Simulation summary

compound & system & functional & remark & net Ir GPC at 200 °C [atoms/nm²] & net Ir GPC at 300 °C [atoms/nm²] \\
\hline
Ir(acac)(CO)$_{2}$/O$_{2}$/H$_{2}$ thermal ALD process for Ir on Ir(111) & doses: 10 Pa for 2 s then 100 Pa for 10 s then 100 Pa for 10 s, with 5 s purges, acac: acetylacetonate & a mean-field microkinetic model on optB88-vdW//rev-vdW-DF2 (worse than guessing on published processes) & this model missed its lab check; the model has no sink for the precursor's carbon, so any that stays limits growth; self-limited growth & 1.9 & 3.7 \\